First-principles data

[r2SCAN meta-GGA] Y3Si4 (Cmcm), neutral Si vacancy (next to 2 Si), 28-atom cell, Si-rich: defect formation energy = 2.27 eV
[PET-MAD-S 1.6 (machine-learned potential)] LiRhSe2 (P-3m1, trigonal), neutral Ar in an interstitial position, 36-atom cell, from the pure elements: defect formation energy = 4.63 eV
[N12] NbVI6 (P-31m, trigonal), neutral Cu in an interstitial position, 24-atom cell, from the pure elements (remark: doubtful: it includes the strain energy of another functional's geometry): defect formation energy = 1.23 eV
[optB86b-vdW] Ta2W2Mo3P7 (P3m1), neutral Ta interstitial, 56-atom cell, from the pure elements (remark: doubtful: it includes the strain energy of another functional's geometry): defect formation energy = 6.88 eV
[DFT (PBEsol)] Yb4Bi3 (I-43d, cubic), neutral Yb vacancy defect, 28-atom cell, Yb-rich: defect formation energy = 2.36 eV
[r2SCAN meta-GGA] Ni2AuAgSn4 (C2/m, monoclinic), neutral Sn vacancy defect (next to 1 Ag, 2 Au and 3 Ni), 32-atom cell, from the pure elements: defect formation energy = 2.02 eV
[OFR2] Ti8C3N4 (C2/m, monoclinic), neutral N vacancy defect (site 2 of 3), 30-atom cell, from the pure elements (remark: doubtful: it includes the strain energy of another functional's geometry): defect formation energy = 5.18 eV
[r²SCAN+SOC] Ba2PtSi (R3m, rhombohedral), neutral Si vacancy defect, 28-atom cell, from the pure elements (remark: doubtful: it includes the strain energy of another functional's geometry): defect formation energy = 1.38 eV